Simulation summary

Hf2O [Pnnm, no. 58], Cl atom occupying an O lattice site (ClO), 1/8 substitution
functional: PBEsol
substitution energy: 4.74 eV

LaRhAsO [P4/nmm, no. 129], neutral La vacancy (VLa), supercell size: 32 atoms, reference: pure elements
functional: PBEsol
formation energy: 6.10 eV

CrSb3Se4S4 [C2/m, no. 12]
functional: LDA
density of states within about 0.4 eV of the Fermi level: 0.317 states/eV per atom
spin polarisation near the Fermi level: -3.75 %
largest spin moment on one atom: 2.103 μB

Ca10InHg5 [Cmmm, no. 65], two dopants in close proximity
functional: LDA
density of states within about 0.4 eV of the Fermi level: 0.933 states/eV per atom

V2MoB6 [P6/mmm, no. 191], Ti atom occupying a vanadium lattice site (Ti_V), 1/6 substitution
functional: PBEsol
substitution energy: -1.12 eV

Mg3Zn3S4Se2 [P3m1, no. 156], Ga atom occupying a Zn lattice site (GaZn) (site 2 of 3), 1/12 substitution
functional: r2SCAN+D3(BJ)
remark: doubtful: the moment doesn't fit the electron count, so bands are partly filled on this k-mesh
net spin moment of the cell: 0.559 μB
largest spin moment on one atom: 0.156 μB

Ga3AlPAs3 [Pmm2, no. 25], Si atom occupying an Al lattice site (SiAl), 1/4 substitution
functional: PBEsol
substitution energy: 1.71 eV

RbMgCrF6(11-20) [P312, no. 149], 7.8 Å thick layer
functional: PBEsol
surface energy: 0.65 J/m2